hydroxylated m-ZrO$_{2}$(-111), bridging OH coverage 4.5 nm⁻², reaction MoCl5 → MoCl4* + Cl* at a full inhibitor layer of trimethoxy(propyl)silane (bound by Si(nPr)(OMe)3 + H* → SiC5H13O2* + CH4O; 2.3 per nm²), less one molecule per cell,, lateral cell area: 1.33 nm² | optB88-vdW//r2SCAN+rVV10 (remark: not checked against measurements; in the adsorbed product the ligand only bridges to the surface; other bonds change too) | E(adsorbed products) − E(separated reactants) -3.10 eV
Si(100)-(2×1) with Cl-Si-Si-Cl surface dimers (one Cl per dimer atom), reaction Cl* + Hf(MeCp)2Me(OMe) → Me* + Hf(MeCp)2Cl(OMe) (Hf(MeCp)2Me(OMe) = methoxo(methyl)bis(methylcyclopentadienyl)hafnium), lateral cell area: 1.18 nm² | optB88-vdW//r2SCAN+rVV10 (remark: not checked against measurements) | E(adsorbed products) − E(separated reactants) -1.96 eV | reaction energy to the fully separated products, referenced to the separated reactants -1.25 eV | desorption energy E$_{des}$ of the gas-phase product 0.71 eV
amorphous HfO2 with 6.7 OH per nm², tetrakis(dimethylamido)hafnium adsorbed on a full inhibitor layer of benzoic acid (bound by PhCOOH + OH* → C7H5O2* + H2O; 5.0 per nm²), less one molecule per cell,, 1.19 nm² cell, gas at 10 Pa | transition-state theory on optB88-vdW//r2SCAN+rVV10 (remark: not checked against measurements; one patch of a glass that a learned potential made; with estimated vibrations) | log10 of the equilibrium fractional coverage by the intact molecule at 250 °C, ignoring reactions -6.5
Co(0001) (clean surface), reaction [C5H14NSi]* + CoCp(CO)2 → C5H5* + [C5H14NSi]Co(CO)2* (CoCp(CO)2 = dicarbonyl(cyclopentadienyl)cobalt) at a full inhibitor layer of (dimethylamino)trimethylsilane (bound by SiMe3(NMe2) → SiC5H14N* + ½ H2; 2.0 per nm²), lateral cell area: 1.47 nm² | optB88-vdW//r2SCAN+rVV10 (remark: not checked against measurements; from a constrained structure, not a true saddle) | transition-state level, with the zero of energy at the separated reactants 1.25 eV | transition-state energy relative to the adsorbed state 2.88 eV
NH$_{2}$/NH$_{3}$-terminated AlN(0001) (75%/25% of top-layer Al sites) after N-H* + MoO$_{2}$Br$_{2}$ → N-MoO$_{2}$Br* + HBr, reaction MoO2Br* + H2 → MoHO2* + HBr, lateral cell area: 1.00 nm² | ωB97M-V//r2SCAN+rVV10 (remark: not checked against measurements; the adsorbed by-product has given its proton to another atom; the polar slab has an unscreened field; the precursor's own reaction is doubtful) | E(adsorbed products) − E(separated reactants) 0.99 eV | desorption energy E$_{des}$ of the gas-phase product 0.33 eV
Mo(110) (clean surface), reaction CoCp2 → C10H9Co* + H* (by C-H scission; CoCp2 = bis(cyclopentadienyl)cobalt), at a gas pressure of 10 Pa, in a 1.12 nm² simulation cell | transition-state theory on r2SCAN+rVV10 (remark: this method missed its lab check on sticking probabilities; crowded by its periodic images) | log10 of the rate constant of the reverse reaction in s⁻¹ at 250 °C 3.7 | log10 of the reaction probability per impingement at T = 250 °C 0.0
bare amorphous Al2O3, tricarbonyl(trimethylenemethane)ruthenium adsorbed on a full inhibitor layer of aniline (bound by aniline → C6H6N* + H*; 2.7 per nm²), less one molecule per cell,, 1.11 nm² cell, gas at 10 Pa | transition-state theory on r2SCAN+rVV10 (remark: not checked against measurements; one patch of a glass that a learned potential made; with estimated vibrations) | log10 of the equilibrium fractional coverage by the intact molecule at 250 °C, ignoring reactions -5.0
Cu2O(100) with 5.6 bridging OH per nm² (a model of copper's native oxide), carrying the product of O-H* + Ru(EtCp)(dmpd) → O-Ru(EtCp)* + Hdmpd, reaction Ru(EtCp)* + H2 → RuH(EtCp)* + H* (with that H on an atom that held the fragment), 1.43 nm² cell | optB88-vdW//r2SCAN+rVV10 (remark: not checked against measurements; the precursor's own reaction is doubtful) | transition-state energy relative to the adsorbed state 1.04 eV | transition-state level, with the zero of energy at the separated reactants 0.93 eV | reaction energy before product desorption, relative to the separated reactants, with the surface annealed -0.04 eV
W(110) (clean surface), reaction [C4H9S]* + Si2Cl6 → Cl* + [C4H9S]Si(SiCl3)Cl2 at a full inhibitor layer of butanethiol (bound by BuSH → C4H9S* + ½ H2; 6.1 per nm²), lateral cell area: 1.48 nm² | r2SCAN+rVV10 (remark: not checked against measurements; an inhibitor lifts off the surface, over an unknown barrier; from a constrained structure, not a true saddle) | transition-state level, with the zero of energy at the separated reactants 3.18 eV | transition-state energy relative to the adsorbed state 3.51 eV
bare Cu(111), reaction [C8H17O3P]H* + HfCp(NMe2)3 → [C8H17O3P]Hf(C5H5)(NMe2)2* + HNMe2 (HfCp(NMe2)3 = (cyclopentadienyl)tris(dimethylamido)hafnium) at a full inhibitor layer of octylphosphonic acid (bound by OctPO3H2 → PC8H18O3* + ½ H2; 5.4 per nm²), less one molecule per cell,, 1.48 nm² cell | optB88-vdW//r2SCAN+rVV10 (remark: not checked against measurements; a structure isn't fully relaxed; the reference layer relaxed to a lower form; the top may be a constrained point on the way into the layer) | transition-state level, with the zero of energy at the separated reactants 3.40 eV
amorphous RuO$_{2}$ film on Ru(0001) bearing 3.8 OH/nm² (model of the native oxide on Ru), pentakis(dimethylamido)tantalum adsorbed, lateral cell area: 1.57 nm² | r2SCAN+rVV10 (remark: one patch of a glass that a learned potential made) | Δμ$_{z}$ of the cell on adsorption, with z along the outward normal and positive meaning positive end outward 1.04 e Å | work function change upon adsorption -1.19 eV | zero-point vibrational energy correction to E$_{ads}$ 0.12 eV | ΔS$_{ads}$^harm at 250 °C, 1 bar -258 J/(mol K)
dried amorphous SiO$_{2}$ with 1.4 × 10¹⁴ free OH/cm² and strained, exposed surface Si, (1-ethyl-1,4-cyclohexadiene)(ethylbenzene)ruthenium adsorbed, lateral cell area: 1.45 nm² | r2SCAN+rVV10 (remark: not checked against measurements; a lower, reacted state exists; one patch of a glass that a learned potential made; the slab has a lower form) | E$_{ads}$ of the molecule (negative = bound) -1.00 eV
hydroxylated (0001) surface of hexagonal La$_{2}$O$_{3}$ with 10.0 OH groups per nm², tricarbonyl(trimethylenemethane)ruthenium adsorbed on a full inhibitor layer of aniline (bound by aniline + OH* → C6H6N* + H2O; 3.3 per nm²), less one molecule per cell,, at a gas pressure of 10 Pa, in a 1.20 nm² simulation cell | transition-state theory on optB88-vdW//r2SCAN+rVV10 (remark: not checked against measurements; the slab has a lower form; the surface has many forms, and lower ones may exist; with estimated vibrations) | log10 of the equilibrium fractional coverage by the intact molecule at 250 °C, ignoring reactions -5.2
Co native oxide surface model: wurtzite CoO(0001), 5.7 OH/nm², all bridging, reaction Ru(tmm)(CO)3 → Ru(tmm)(CO)2* + CO (Ru(tmm)(CO)3 = tricarbonyl(trimethylenemethane)ruthenium) at a full inhibitor layer of butylphosphonic acid (bound by BuPO3H2 → PC4H10O3* + H*; 2.8 per nm²), less one molecule per cell,, at a gas pressure of 10 Pa, in a 1.40 nm² simulation cell | transition-state theory on rev-vdW-DF2//r2SCAN+rVV10 (remark: not checked against measurements; a product has no bond to the surface, and might desorb; an unconfirmed saddle; this method nearly closes the oxide's gap; with estimated vibrations) | log10 of the rate constant of the reverse reaction in s⁻¹ at 250 °C 2.7
Si$_{0.5}$Ge$_{0.5}$(100)-2×1 surface with one hydrogen atom bonded to each end of every dimer, reaction Si-H* + MoOCl4 → Si-(MoOCl4·H)*, lateral cell area: 1.22 nm² | rev-vdW-DF2//r2SCAN+rVV10 (remark: not checked against measurements; one random arrangement of the alloy) | E(adsorbed products) − E(separated reactants) -0.47 eV
bare Ru(0001), reaction Hf(NMe2)4 → C8H23HfN4* + H* (by C-H scission; Hf(NMe2)4 = tetrakis(dimethylamido)hafnium) at a full inhibitor layer of p-toluidine (bound by toluidine → C7H8N* + ½ H2; 1.9 per nm²), 1.57 nm² cell, gas at 10 Pa | transition-state theory on r2SCAN+rVV10 (remark: not checked against measurements; an unconfirmed saddle; assumes that the H is carried off; with estimated vibrations) | log10 of net reaction events per site per second at 150 °C, disregarding competing reactions -11.9 | log10 of net reaction events per site per second at 250 °C, disregarding competing reactions -10.9 | log10 of net reaction events per site per second at 350 °C, disregarding competing reactions -10.2
bare (100) face of TiN, SiH3(NSi2H6) adsorbed on a full inhibitor layer of butanethiol (bound by BuSH → C4H9S* + ½ H2; 5.6 per nm²), less one molecule per cell,, at a gas pressure of 10 Pa, in a 1.78 nm² simulation cell | transition-state theory on optB88-vdW//r2SCAN+rVV10 (remark: not checked against measurements; its electronic state is in doubt; the reference layer relaxed to a lower form; with estimated vibrations) | log10 of the equilibrium fractional coverage by the intact molecule at 250 °C, ignoring reactions -7.4
Pt(111) (clean surface), HfCl4 adsorbed on a full inhibitor layer of butylphosphonic acid (bound by BuPO3H2 → PC4H10O3* + ½ H2; 4.8 per nm²), less one molecule per cell,, lateral cell area: 1.67 nm² | transition-state theory on optB88-vdW//r2SCAN+rVV10 (remark: not checked against measurements; the reference layer relaxed to a lower form; with estimated vibrations) | Arrhenius desorption activation energy of the intact molecule at 250 °C 2.33 eV | log10 k$_{des}$ (k$_{des}$ in s⁻¹) for desorption of the intact molecule at 150 °C -10.5 | log10 k$_{des}$ (k$_{des}$ in s⁻¹) for desorption of the intact molecule at 250 °C -5.2 | log10 k$_{des}$ (k$_{des}$ in s⁻¹) for desorption of the intact molecule at 350 °C -1.6
Rh(111) (clean surface), reaction HfCl4 → HfCl3* + Cl* at a full inhibitor layer of butanethiol (bound by BuSH → C4H9S* + ½ H2; 7.0 per nm²), less one molecule per cell,, at a gas pressure of 10 Pa, in a 0.99 nm² simulation cell | transition-state theory on rev-vdW-DF2//r2SCAN+rVV10 (remark: not checked against measurements; from a constrained structure, not a true saddle; its electronic state is in doubt; r2SCAN+rVV10's magnetism here may be an artefact; the final products' energy is unknown; the inhibitors move aside, over an unknown barrier; the reference layer relaxed to a lower form; the top may be a constrained point on the way into the layer; with estimated vibrations) | log10 of net reaction events per site per second at 150 °C, disregarding competing reactions -36.7 | log10 of net reaction events per site per second at 250 °C, disregarding competing reactions -29.7 | log10 of net reaction events per site per second at 350 °C, disregarding competing reactions -25.0
a-MoO$_{3}$ with 4.1 OH/nm² (Mo native oxide model), MoCl5 adsorbed on a full inhibitor layer of acetic acid (bound by AcOH + OH* → C2H3O2* + H2O; 4.1 per nm²), lateral cell area: 1.46 nm² | transition-state theory on r2SCAN+rVV10 (remark: not checked against measurements; a structure isn't fully relaxed; one patch of a glass that a learned potential made; the reference layer relaxed to a lower form; with estimated vibrations) | Arrhenius desorption activation energy of the intact molecule at 400 °C 0.92 eV | log10 of the pre-exponential factor for molecular desorption in s⁻¹ at 400 °C 17.4 | log10 k$_{des}$ (k$_{des}$ in s⁻¹) for desorption of the intact molecule at 250 °C 8.4 | log10 k$_{des}$ (k$_{des}$ in s⁻¹) for desorption of the intact molecule at 400 °C 10.5 | log10 k$_{des}$ (k$_{des}$ in s⁻¹) for desorption of the intact molecule at 550 °C 11.7
Ge(100)-(2×1) with H-Ge-Ge-H surface dimers (one H per dimer atom), RuO4 adsorbed, lateral cell area: 1.28 nm² | transition-state theory on HSE06-D3(BJ)//r2SCAN+rVV10 (remark: not checked against measurements; an electron probably moves on adsorption; its electronic state is in doubt) | Arrhenius desorption activation energy of the intact molecule at 250 °C 0.44 eV | log10 k$_{des}$ (k$_{des}$ in s⁻¹) for desorption of the intact molecule at 150 °C 9.9 | log10 k$_{des}$ (k$_{des}$ in s⁻¹) for desorption of the intact molecule at 250 °C 11.0 | log10 k$_{des}$ (k$_{des}$ in s⁻¹) for desorption of the intact molecule at 350 °C 11.6 | log10 k$_{des}$ (k$_{des}$ in s⁻¹) for desorption of the intact molecule at 450 °C 12.1
GaN(0001) with θ(OH) = 0.75 and θ(H$_{2}$O) = 0.25 per top-layer Ga atom, reaction Mo(CO)6 → Mo(CO)5* + CO, lateral cell area: 1.05 nm² | r2SCAN+rVV10 (remark: the polar slab has an unscreened field; the slab has a lower form) | Bader charge of the reacting O atom at the transition state -1.28 e | Bader charge of the reacting Mo atom at the transition state 1.40 e | Bader charge of the reacting C atom at the transition state 1.15 e
amorphous Ta2O5 with 4.7 OH per nm², reaction O-H* + MoCp2H2 → O-MoH2(C5H5)* + CpH (MoCp2H2 = bis(cyclopentadienyl)dihydridomolybdenum), 1.27 nm² cell | rev-vdW-DF2//r2SCAN+rVV10 (remark: r2SCAN+rVV10 missed its lab check on barriers; one patch of a glass that a learned potential made; the slab has a lower form) | transition-state energy relative to the adsorbed state 1.95 eV | transition-state level, with the zero of energy at the separated reactants 0.83 eV
amorphous Si$_{2}$N$_{2}$O with surface coverages of 1.7 nm⁻² for NH$_{2}$, 3.4 nm⁻² for OH and 3.4 nm⁻² for NH, reaction N-H* + RuCp2 → N-Ru(C5H5)* + CpH (RuCp2 = bis(cyclopentadienyl)ruthenium), at a gas pressure of 10 Pa, in a 1.18 nm² simulation cell | transition-state theory on r2SCAN+rVV10 (remark: this method missed its lab check on sticking probabilities; its edge-sharing tetrahedra may be unusually reactive; one patch of a glass that a learned potential made; the slab has a lower form; with estimated vibrations) | log10 of the frequency factor for reaction of the adsorbed molecule in s⁻¹ at 250 °C 12.4 | log10 k$_{fwd}$ (k$_{fwd}$ in s⁻¹, adsorbed reactant) at 250 °C -9.1